AlN(0001) with 0.75 ML OH and 0.25 ML H2O together capping every top Al atom, Cl atom (bonded to Zr; accepting an H bond from O; one of 4 alike) of intact adsorbed ZrCl4, coverage 1.00 × 10¹⁴ cm⁻² by r2SCAN ΔSCF on r2SCAN+rVV10 geometries (remark: not checked against measurements; the slab has an unscreened polarization field; the surface is metastable, as it has a lower form; partly dissociated, with a bond stretched by over 18%; a bond of the surface opens) → chemical shift ΔE_b of the chlorine 2p3/2 binding energy relative to chlorine bonded to zirconium in ZrCl4 vapour -3.27 eV, initial-state term of ΔE_B(Cl 2p3/2) relative to Cl attached to Zr in ZrCl4 gas -2.23 eV, Cl 2p3/2 BE shift due to final-state effects, referenced to Cl bound to Zr in ZrCl4 vapor -1.04 eV
hydroxylated (-111) surface of monoclinic HfO2 with 2.3 terminal and 2.3 bridging OH groups per nm², Cl atom (in Cl4Ta; bonded to Ta, and to Hf of the surface; Cl-Ta 2.49 Å, Cl-surface Hf 2.59 Å) of the adsorbed product of the step O-H* + TaCl5 → O-TaCl4* + HCl, coverage 0.76 × 10¹⁴ cm⁻² by HSE06 ΔSCF on r2SCAN+rVV10 geometries (remark: not checked against measurements; the product may have lower forms) → Cl 2p3/2 binding energy shift with respect to the mean Cl bonded to Ta in the free TaCl5 molecule (5 atoms) -1.85 eV
bare cubic TaN(100), distorted, Cl atom (bonded to Si) of intact adsorbed Si2Cl6, coverage 0.65 per nm² by RPBE ΔSCF on r2SCAN+rVV10 geometries (remark: not checked against measurements; the thin slab distorts; the surface is metastable, as it has a lower form; partly dissociated, with a bond stretched by over 18%; the slab is probably too thin, so it may be 0.4 eV off; a charge-transfer final state, so the main line may lie higher) → ΔBE(Cl 2p3/2) vs. Cl bonded to Si in Si2Cl6(g) (adsorbate-free surface work function Φ added) -3.39 eV
pristine tantalum (110) substrate, Cl atom (in Cl3Hf; bonded to Hf, and to 3 Ta of the surface; one of 2 alike) of the adsorbed product of the step HfCl4 → HfCl3* + Cl*, coverage 0.81 × 10¹⁴ cm⁻² by PBEsol ΔSCF on r2SCAN+rVV10 geometries (remark: not checked against measurements; the product may have lower forms) → ΔBE(Cl 2p3/2) vs. Cl bonded to Hf in HfCl4(g) (adsorbate-free surface work function Φ added) -0.97 eV
pristine (10-10)-oriented slab of wurtzite-phase ZnO, Cl atom (bonded to Mo) of intact adsorbed MoO2Cl2, coverage 0.75 × 10¹⁴ cm⁻² by HSE06 ΔSCF on r2SCAN+rVV10 geometries (remark: not checked against measurements; partly dissociated, with a bond stretched by over 18%; at best metastable, as a reacted form is lower; less sure, as electrons probably drifted into a level that the hole pulls down) → chemical shift ΔE_b of the chlorine 2p3/2 binding energy relative to chlorine bonded to molybdenum in MoO2Cl2 vapour -2.19 eV
O-covered Ir(111) (0.25 ML, fcc sites, 2×2), Cl atom (bonded to Si, and to Ir of the surface) of intact adsorbed SiMeCl3, coverage 0.98 × 10¹⁴ cm⁻² by RPBE ΔSCF on r2SCAN+rVV10 geometries (remark: not checked against measurements; at best metastable, as a reacted form is lower) → core-level Cl 2p3/2 binding-energy shift (relative to Cl bonded to Si in gaseous SiMeCl3, after adding the adsorbate-free surface's work function) -1.14 eV
Si(100)-(2×1):Cl with Cl–Si–Si–Cl dimers, Cl atom (in Cl2S, which has no bond to the surface; bonded to S; one of 2 alike) of reacted SOCl2 (split into Cl2S (with no bond to the surface) and O (on Si)), coverage 0.85 × 10¹⁴ cm⁻² by PBEsol ΔSCF on r2SCAN+rVV10 geometries (remark: not checked against measurements; other products may be lower; less sure, as electrons probably drifted into a level that the hole pulls down) → chemical shift ΔE_b of the chlorine 2p3/2 binding energy relative to chlorine bonded to sulfur in SOCl2 vapour -1.15 eV
pristine platinum (111) substrate, Cl atom (bonded to 3 Pt of the surface; one of 2 alike) of the adsorbed product of the step WCl4* → WCl3* + Cl* (earlier: WCl5 dissociates at its bond to Cl), coverage 0.94 × 10¹⁴ cm⁻² by PBEsol ΔSCF on r2SCAN+rVV10 geometries (remark: not checked against measurements; the program warned about the relaxation's electronic state; the product may have lower forms) → ΔBE(Cl 2p3/2) vs. Cl bonded to H in HCl(g) (adsorbate-free surface work function Φ added) -3.10 eV
bare β-Ga2O3(010), Cl atom (bonded to 2 Ga of the surface) of reacted ZrCl4 (split into Cl3Zr (on Ga and O) and Cl (on Ga)), coverage 0.73 per nm² by r2SCAN ΔSCF on r2SCAN+rVV10 geometries (remark: not checked against measurements; the surface is metastable, as it has a lower form; other products may be lower) → chemical shift ΔE_b of the chlorine 2p3/2 binding energy relative to chlorine bonded to zirconium in ZrCl4 vapour -0.35 eV, initial-state term of ΔE_B(Cl 2p3/2) relative to Cl attached to Zr in ZrCl4 gas 0.89 eV, Cl 2p3/2 BE shift due to final-state effects, referenced to Cl bound to Zr in ZrCl4 vapor -1.24 eV
hydroxylated monoclinic ZrO2 (-111) facet with 4.5 μ-OH groups per nm², Cl atom (bonded to Ta; accepting 2 H bonds from O; one of 3 alike) of intact adsorbed TaCl5, coverage 0.75 × 10¹⁴ cm⁻² by PBEsol ΔSCF on r2SCAN+rVV10 geometries (remark: not checked against measurements; a bond of the surface opens) → Cl 2p3/2 binding energy shift with respect to the mean Cl bonded to Ta in the free TaCl5 molecule (5 atoms) -2.27 eV
Si0.5Ge0.5(100)-(2×1), with one H on each dimer atom, Cl atom (in BCl2; bonded to B; one of 2 alike) of the adsorbed product of the step Si-H* + BCl3 → Si-BCl2* + HCl, coverage 0.82 per nm² by PBEsol ΔSCF on r2SCAN+rVV10 geometries (remark: not checked against measurements; one random arrangement of the alloy; the product may have lower forms) → chemical shift ΔE_b of the chlorine 2p3/2 binding energy relative to chlorine bonded to boron in BCl3 vapour -2.32 eV
bare Au(111), Cl atom (in Cl4Mo; bonded to Mo; Cl-Mo 2.25 Å) of the adsorbed product of the step MoCl5 → MoCl4* + Cl*, coverage 0.86 per nm² by r2SCAN ΔSCF on r2SCAN+rVV10 geometries (remark: not checked against measurements; the real surface's full reconstruction is left out; the product may have lower forms) → ΔBE(Cl 2p3/2) vs. Cl bonded to H in HCl(g) (adsorbate-free surface work function Φ added) -4.56 eV, Cl 2p3/2 BE shift, initial-state part (adsorbate-free surface WF added, reference: Cl bonded to H in gas-phase HCl) -0.49 eV, electronic relaxation part of the work-function-corrected chlorine 2p3/2 XPS shift vs. Cl attached to H in HCl vapour (Φ of the adsorbate-free surface added) -4.07 eV